According to PET-OMAD-S (machine-learned potential), Cu3Al [P6_3/mmc] has a K0 of 132 GPa.